bare Ru(0001) versus amorphous HfO2 with 6.7 OH per nm², initial uptake of bis(ethylcyclopentadienyl)ruthenium after the inhibitor acetic acid (100 Pa; a layer with a one-molecule gap in each cell wherever it stays), precursor at 10 Pa
functional: transition-state theory on rev-vdW-DF2//r2SCAN+rVV10 (no better than guessing on published processes)
remark: this method missed its lab check on sticking probabilities; first steps on ideal surfaces, not a film's selectivity; one patch of a glass that a learned potential made; this approach missed its lab check on selectivity; uptake on HfO2 is rough; uptake on Ru(0001) is rough
log10 of the relative uptake rate on Ru(0001) versus HfO$_2$ at 150 °C: 18.3
log10 of the relative uptake rate on Ru(0001) versus HfO$_2$ at 250 °C: 14.6
log10 of the relative uptake rate on Ru(0001) versus HfO$_2$ at 350 °C: 12.4